Within r2SCAN+U, MgMnP2O7 (C2) is found to have a mean atomic volume of 11.0 Å^3/atom.